| Compound | Case | Theory | Remark | Result |
|---|---|---|---|---|
| gaseous CFBr | name: bromofluoromethylene | PBE0-D3(BJ)//ωB97X-D3(BJ) | - | vertical ionization energy 10.41 eV; adiabatic ionization energy 9.64 eV |
| gaseous InH2F | name: fluorodihydridoindium | CCSD(T)//ωB97X-D3(BJ) | not checked against measurements | vertical ionization energy 11.47 eV; adiabatic ionization energy (the cation is rearranged) 8.16 eV; vertical electron affinity 0.31 eV; adiabatic electron affinity 0.86 eV; anion vertical detachment energy 1.72 eV |
| gaseous NbF3Cl2 | name: dichlorotrifluoroniobium | r2SCAN-D4//ωB97X-D3(BJ) | not checked against measurements | vertical ionization energy 11.95 eV; adiabatic ionization energy 10.73 eV; vertical electron affinity 1.56 eV; adiabatic electron affinity 2.46 eV; anion vertical detachment energy 2.87 eV |
| gaseous c-Si6H12 | name: cyclohexasilane | PBE0-D3(BJ)//ωB97X-D3(BJ) | - | vertical ionization energy 9.26 eV; adiabatic ionization energy 8.62 eV |
| gaseous GeCl2I2 | name: dichlorodiiodogermane | r2SCAN-D4//ωB97X-D3(BJ) | this method's mean absolute error is over its lab check's limit | vertical ionization energy 9.44 eV |
| gaseous Ti(OH) | name: hydroxotitanium | r2SCAN-D4//ωB97X-D3(BJ) | not checked against measurements; a ground state's spin is unsure | vertical ionization energy 6.63 eV; vertical electron affinity 0.54 eV; adiabatic electron affinity 0.58 eV |
| gaseous ZrH2F | name: fluorodihydridozirconium | B2GP-PLYP-D3(BJ)//ωB97X-D3(BJ) | not checked against measurements | vertical ionization energy 7.86 eV; adiabatic ionization energy 7.54 eV |
| gaseous W(CO)5(OH2) | name: aquapentacarbonyltungsten | B2GP-PLYP-D3(BJ)//ωB97X-D3(BJ) | not checked against measurements | vertical ionization energy 7.89 eV; adiabatic ionization energy 7.67 eV; vertical electron affinity 0.97 eV; adiabatic electron affinity (the anion is in loosely held pieces) 1.46 eV; anion vertical detachment energy (the anion is in loosely held pieces) 2.60 eV |
| gaseous InH3(AsH3) | name: (arsine)trihydridoindium | B2GP-PLYP-D3(BJ)//ωB97X-D3(BJ) | not checked against measurements | vertical ionization energy 9.75 eV; adiabatic ionization energy (the cation is in loosely held pieces) 7.27 eV; adiabatic electron affinity 0.23 eV; anion vertical detachment energy 1.22 eV |
| gaseous GaF3(thf) | name: trifluoro(tetrahydrofuran)gallium | r2SCAN-D4//ωB97X-D3(BJ) | not checked against measurements | vertical ionization energy 11.00 eV; adiabatic ionization energy (the cation is in loosely held pieces) 10.03 eV; adiabatic electron affinity (the anion is in loosely held pieces) 0.88 eV; anion vertical detachment energy (the anion is in loosely held pieces) 3.55 eV |
| gaseous AuCl3 | name: gold trichloride | CCSD(T)//ωB97X-D3(BJ) | not checked against measurements | vertical ionization energy 10.94 eV; adiabatic ionization energy (the cation is rearranged) 10.06 eV; vertical electron affinity 4.13 eV; adiabatic electron affinity 4.48 eV; anion vertical detachment energy 4.76 eV |
| gaseous Hdmpd | name: 2,4-dimethyl-1,3-pentadiene | CCSD(T)//ωB97X-D3(BJ) | - | vertical ionization energy 8.62 eV; adiabatic ionization energy 8.10 eV |
| gaseous Sn(OH)(dmap) | name: (1-dimethylamino-2-propoxo)(hydroxo)tin | B2GP-PLYP-D3(BJ)//ωB97X-D3(BJ) | not checked against measurements | vertical ionization energy 8.26 eV; adiabatic ionization energy 7.82 eV |
| gaseous VO(OMe)3 | name: trimethoxooxovanadium | PBE0-D3(BJ)//ωB97X-D3(BJ) | not checked against measurements | vertical ionization energy 9.56 eV; adiabatic ionization energy 9.35 eV; vertical electron affinity 0.26 eV; adiabatic electron affinity 1.40 eV; anion vertical detachment energy 2.44 eV |
| gaseous GeH(NMe2) | name: (dimethylamido)hydridogermanium | r2SCAN-D4//ωB97X-D3(BJ) | not checked against measurements | vertical ionization energy 8.51 eV; adiabatic ionization energy 8.18 eV; adiabatic electron affinity 0.40 eV; anion vertical detachment energy 0.64 eV |
| gaseous TaCl2(NMe2) | name: dichloro(dimethylamido)tantalum | PBE0-D3(BJ)//ωB97X-D3(BJ) | not checked against measurements; a ground state's spin is unsure | vertical ionization energy 6.48 eV; adiabatic ionization energy 6.39 eV; vertical electron affinity 0.44 eV; adiabatic electron affinity 0.81 eV; anion vertical detachment energy 0.92 eV |
| gaseous SiF3(NCO) | name: trifluoro(isocyanato)silane | CCSD(T)//ωB97X-D3(BJ) | not checked against measurements | vertical ionization energy 12.51 eV; adiabatic ionization energy 11.91 eV; adiabatic electron affinity 0.26 eV; anion vertical detachment energy 2.04 eV |
| gaseous AlMe3(py) | name: trimethyl(pyridine)aluminium | PBE0-D3(BJ)//ωB97X-D3(BJ) | not checked against measurements | vertical ionization energy 8.32 eV; adiabatic ionization energy 7.42 eV; vertical electron affinity 0.38 eV; adiabatic electron affinity 0.83 eV; anion vertical detachment energy 1.08 eV |
| gaseous HNO3 | name: nitric acid | PBE0-D3(BJ)//ωB97X-D3(BJ) | - | vertical ionization energy 12.36 eV |
| gaseous TiCpBr | name: bromo(cyclopentadienyl)titanium | PBE0-D3(BJ)//ωB97X-D3(BJ) | not checked against measurements | vertical ionization energy 6.86 eV; adiabatic ionization energy 6.78 eV; vertical electron affinity 0.62 eV |
| gaseous La(SiH3)Cl2 | name: dichloro(silyl)lanthanum | CCSD(T)//ωB97X-D3(BJ) | not checked against measurements | vertical ionization energy 8.48 eV; adiabatic ionization energy 7.64 eV; vertical electron affinity 1.47 eV; adiabatic electron affinity 1.63 eV; anion vertical detachment energy 1.71 eV |
| gaseous HfCl3(OAc) | name: (acetato)trichlorohafnium | B2GP-PLYP-D3(BJ)//ωB97X-D3(BJ) | not checked against measurements | vertical ionization energy 11.33 eV; adiabatic ionization energy 10.34 eV; vertical electron affinity 0.25 eV; adiabatic electron affinity 0.80 eV; anion vertical detachment energy 2.30 eV |
| gaseous AlCl2(SH) | name: dichloro(sulfanyl)aluminium | CCSD(T)//ωB97X-D3(BJ) | not checked against measurements | vertical ionization energy 10.66 eV; adiabatic ionization energy 10.13 eV; adiabatic electron affinity 1.13 eV; anion vertical detachment energy 2.31 eV |
| gaseous CBr2I | name: dibromoiodomethyl radical | B2GP-PLYP-D3(BJ)//ωB97X-D3(BJ) | not checked against measurements | vertical ionization energy 7.75 eV; vertical electron affinity 1.06 eV; adiabatic electron affinity 2.30 eV; anion vertical detachment energy 3.15 eV |